DFT results

Hᵢ-P_N in alpha-GaN (net spin 1 μB at charge 0 and 0 μB at charge -1, in a metastable form at charge 0) was studied in HISS (remark: one charge is never the lowest (negative U); such values missed their lab check), where its vertical PL energy, conduction band electron captured by the defect at q = 0 equals 0.83 eV, its optical ionization energy (vertical) for electron detrapping from charge -1 equals 2.74 eV, its vertical emission energy for recombination of a valence band hole with the defect in charge state -1 equals 1.31 eV and its vertical photoionisation energy for hole release from charge state 0 equals 3.22 eV.
Within DFT-HSE06, Liᵢ-Mg_Si in α-quartz SiO₂ (P3₂21) (net spin 1 μB at charge +2 and 2 μB at charge +1, in a metastable form at charge +1) (remark: it has rearranged away from the named sites; the same atoms are lower as another defect; a lower electronic state was found; such energies were too low in their lab check) is found to have a vertical PL energy, conduction band electron captured by the defect at q = +2 of 2.22 eV and a vertical photoionisation energy for hole release from charge state +2 of 5.60 eV.
Fe_Ti in anatase (TiO₂) (net spin 3 μB at charge +1 and 4 μB at charge 0) was studied in DFT-r2SCAN (remark: the same atoms are lower as another defect; the host also self-traps holes; such energies were too low in their lab check), where its vertical emission energy for recombination of a valence band hole with the defect in charge state 0 equals 0.09 eV and its vertical photoionisation energy for hole release from charge state +1 equals 1.84 eV.
V_In-Ti_In in c-In₂O₃ (on the In site with 6 O neighbours at a mean 2.18 Å and the In site with 6 O neighbours at a mean 2.19 Å, net spin 1 μB at charge -1 and 0 μB at charge -2, in a metastable form at charge -1) was studied in HISS (remark: one charge is never the lowest (negative U); such values missed their lab check), where its vertical PL energy, conduction band electron captured by the defect at q = -1 equals 0.23 eV and its optical ionization energy (vertical) for electron detrapping from charge -2 equals 2.79 eV.
Co_Sn in tetragonal rutile SnO₂ (net spin 3 μB at charge 0 and 4 μB at charge -1, in a metastable form at charge 0) was studied in HISS (remark: such values missed their lab check), where its vertical PL energy, conduction band electron captured by the defect at q = 0 equals 2.06 eV, its optical ionization energy (vertical) for electron detrapping from charge -1 equals 3.92 eV, its vertical emission energy for recombination of a valence band hole with the defect in charge state -1 equals 0.14 eV and its vertical photoionisation energy for hole release from charge state 0 equals 1.99 eV.
Cr_Ti in antiferrodistortive TiSrO₃ (net spin 2 μB at charge 0 and 3 μB at charge -1) was studied in DFT-r2SCAN (remark: depends on the cell's size; may include a distortion of the host itself; such energies were too low in their lab check), where its vertical PL energy, conduction band electron captured by the defect at q = 0 equals 0.40 eV, its optical ionization energy (vertical) for electron detrapping from charge -1 equals 2.17 eV, its vertical emission energy for recombination of a valence band hole with the defect in charge state -1 equals 0.14 eV and its vertical photoionisation energy for hole release from charge state 0 equals 1.90 eV.
V_Al-Sc_Al in 2H-AlN (net spin 2 μB at charge +1 and 3 μB at charge 0, in a metastable form at charge 0) was studied in DD-r2SCAN (remark: the spin is unsure; may be a broken-symmetry spin state; the pair isn't bound at some charges; such values missed their lab check), where its vertical PL energy, conduction band electron captured by the defect at q = +1 equals 4.54 eV, its optical ionization energy (vertical) for electron detrapping from charge 0 equals 5.75 eV, its vertical emission energy for recombination of a valence band hole with the defect in charge state 0 equals 0.90 eV and its vertical photoionisation energy for hole release from charge state +1 equals 2.11 eV.
Cᵢ-Au_Si in diamond cubic Si (Fd-3m) (net spin 2 μB at charge +1 and 1 μB at charge 0) was studied in HISS (remark: the same atoms are lower as another defect; the spin is unsure; such values missed their lab check), where its vertical PL energy, conduction band electron captured by the defect at q = +1 equals 1.06 eV, its optical ionization energy (vertical) for electron detrapping from charge 0 equals 1.31 eV, its vertical emission energy for recombination of a valence band hole with the defect in charge state 0 equals 0.11 eV and its vertical photoionisation energy for hole release from charge state +1 equals 0.36 eV.
V_O-S_O in monoclinic HfO₂ (on the O site with 3 Hf neighbours at a mean 2.08 Å and the O site with 3 Hf neighbours at a mean 2.08 Å, net spin 1 μB at charge -1 and 0 μB at charge -2) was studied in HISS (remark: it has rearranged away from the named sites; one charge is never the lowest (negative U); the host also self-traps holes; such values missed their lab check), where its vertical emission energy for recombination of a valence band hole with the defect in charge state -2 equals 5.32 eV.
Within DD-r2SCAN, Pt on Mg's site in MgO (Fm-3m) (net spin 1 μB at charge +1 and 2 μB at charge 0) (remark: such values missed their lab check) is found to have a vertical PL energy, conduction band electron captured by the defect at q = +1 of 2.58 eV, an optical ionization energy (vertical) for electron detrapping from charge 0 of 6.22 eV, a vertical emission energy for recombination of a valence band hole with the defect in charge state 0 of 2.41 eV and a vertical photoionisation energy for hole release from charge state +1 of 6.04 eV.
Within HISS, N_O in monoclinic ZrO₂ (P2₁/c) (on the O site with 3 Zr neighbours at a mean 2.09 Å, net spin 1 μB at charge +4 and 0 μB at charge +3, in a metastable form at charge +3) (remark: it has rearranged away from the named sites; one charge is never the lowest (negative U); such values missed their lab check) is found to have a vertical PL energy, conduction band electron captured by the defect at q = +4 of 1.84 eV and an optical ionization energy (vertical) for electron detrapping from charge +3 of 5.63 eV.
Within HISS, Sb_Hf in HfSiO₄ (I4₁/amd) (net spin 0 μB at charge +1 and 1 μB at charge 0) (remark: one charge is never the lowest (negative U); such values missed their lab check) is found to have a vertical PL energy, conduction band electron captured by the defect at q = +1 of 2.64 eV, an optical ionization energy (vertical) for electron detrapping from charge 0 of 5.62 eV, a vertical emission energy for recombination of a valence band hole with the defect in charge state 0 of 2.58 eV and a vertical photoionisation energy for hole release from charge state +1 of 5.57 eV.
V_O-Hf_Ga in beta-Ga₂O₃ (C2/m) (on the Ga site with 6 O neighbours at a mean 2.00 Å and the O site with 3 Ga neighbours at a mean 1.87 Å, net spin 1 μB at charge +2 and 0 μB at charge +1, in a metastable form at charge +2) was studied in HISS (remark: one charge is never the lowest (negative U); the pair isn't bound at some charges; such values missed their lab check), where its vertical PL energy, conduction band electron captured by the defect at q = +2 equals 1.56 eV and its optical ionization energy (vertical) for electron detrapping from charge +1 equals 4.66 eV.
Hᵢ-Ti_Si in β-Si₃N₄ (P6₃/m) (net spin 1 μB at charge 0 and 0 μB at charge -1, in a metastable form at charge -1) was studied in DD-r2SCAN (remark: a lower electronic state was found; such values missed their lab check), where its vertical PL energy, conduction band electron captured by the defect at q = 0 equals 0.36 eV, its optical ionization energy (vertical) for electron detrapping from charge -1 equals 2.47 eV, its vertical emission energy for recombination of a valence band hole with the defect in charge state -1 equals 4.48 eV and its vertical photoionisation energy for hole release from charge state 0 equals 6.59 eV.
Within HISS, a complex of a carbon vacancy and vanadium incorporated on the silicon sublattice in 4H-SiC (on the hexagonal site of C and the hexagonal site of Si, net spin 1 μB at charge 0 and 0 μB at charge -1) (remark: the spin is unsure; such values missed their lab check) is found to have a vertical PL energy, conduction band electron captured by the defect at q = 0 of 0.99 eV, an optical ionization energy (vertical) for electron detrapping from charge -1 of 2.16 eV, a vertical emission energy for recombination of a valence band hole with the defect in charge state -1 of 1.53 eV and a vertical photoionisation energy for hole release from charge state 0 of 2.70 eV.
Within DD-r2SCAN, Sr_Hf in ordered Hf₀.₅Zr₀.₅O₂ (Pc) (net spin 1 μB at charge +1 and 0 μB at charge 0) (remark: the same atoms are lower as another defect; such values missed their lab check) is found to have a vertical PL energy, conduction band electron captured by the defect at q = +1 of 3.78 eV.
Cr_Al in rhombohedral perovskite AlLaO₃ (net spin 2 μB at charge +1 and 3 μB at charge 0) was studied in DFT-r2SCAN (remark: such energies were too low in their lab check), where its vertical PL energy, conduction band electron captured by the defect at q = +1 equals 2.43 eV, its optical ionization energy (vertical) for electron detrapping from charge 0 equals 4.15 eV, its vertical emission energy for recombination of a valence band hole with the defect in charge state 0 equals 0.24 eV and its vertical photoionisation energy for hole release from charge state +1 equals 1.96 eV.
Within DD-r2SCAN, Sc_C in cubic diamond (C) (net spin 0 μB at charge +1 and 1 μB at charge 0) (remark: the spin is unsure; may be a broken-symmetry spin state; such values missed their lab check) is found to have a vertical PL energy, conduction band electron captured by the defect at q = +1 of 4.48 eV, an optical ionization energy (vertical) for electron detrapping from charge 0 of 4.74 eV, a vertical emission energy for recombination of a valence band hole with the defect in charge state 0 of 0.85 eV and a vertical photoionisation energy for hole release from charge state +1 of 1.11 eV.
Within DFT-HSE06, Feᵢ in ZB GaAs (net spin 4 μB at charge +2 and 3 μB at charge +1, in a metastable form at charge +1) (remark: such energies were too low in their lab check) is found to have a vertical PL energy, conduction band electron captured by the defect at q = +2 of 0.86 eV, an optical ionization energy (vertical) for electron detrapping from charge +1 of 1.16 eV, a vertical emission energy for recombination of a valence band hole with the defect in charge state +1 of 0.20 eV and a vertical photoionisation energy for hole release from charge state +2 of 0.49 eV.
Ga on P's site in zinc-blende GaP (F-43m) (net spin 1 μB at charge -1 and 0 μB at charge -2) was studied in DFT-HSE06 (remark: such energies were too low in their lab check), where its vertical PL energy, conduction band electron captured by the defect at q = -1 equals 0.74 eV, its optical ionization energy (vertical) for electron detrapping from charge -2 equals 1.30 eV, its vertical emission energy for recombination of a valence band hole with the defect in charge state -2 equals 0.96 eV and its vertical photoionisation energy for hole release from charge state -1 equals 1.52 eV.
Within HISS, N on O's site next to a vacancy of O in alpha-Al2O3 (R-3c) (net spin 1 μB at charge +2 and 0 μB at charge +1, in a metastable form at charge +2) (remark: such values missed their lab check) is found to have a vertical PL energy, conduction band electron captured by the defect at q = +2 of 5.42 eV, an optical ionization energy (vertical) for electron detrapping from charge +1 of 8.72 eV, a vertical emission energy for recombination of a valence band hole with the defect in charge state +1 of 0.73 eV and a vertical photoionisation energy for hole release from charge state +2 of 4.03 eV.
Tc_Cd in zincblende CdTe (net spin 4 μB at charge +1 and 5 μB at charge 0) was studied in DD-r2SCAN (remark: the spin is unsure; such values missed their lab check), where its vertical PL energy, conduction band electron captured by the defect at q = +1 equals 1.22 eV and its vertical photoionisation energy for hole release from charge state +1 equals 0.58 eV.
Y on Ge's site in alpha-quartz GeO2 (P3121) (net spin 2 μB at charge +1 and 1 μB at charge 0) was studied in HISS (remark: it has rearranged away from the named sites; the same atoms are lower as another defect; the spin is unsure; such values missed their lab check), where its vertical PL energy, conduction band electron captured by the defect at q = +1 equals 3.05 eV, its optical ionization energy (vertical) for electron detrapping from charge 0 equals 6.59 eV, its vertical emission energy for recombination of a valence band hole with the defect in charge state 0 equals 0.32 eV and its vertical photoionisation energy for hole release from charge state +1 equals 3.86 eV.
Sb_La in A-type La₂O₃ (net spin 1 μB at charge -1 and 0 μB at charge -2, in a metastable form at charge -2) was studied in HISS (remark: one charge is never the lowest (negative U); such values missed their lab check), where its vertical PL energy, conduction band electron captured by the defect at q = -1 equals 0.17 eV and its optical ionization energy (vertical) for electron detrapping from charge -2 equals 2.80 eV.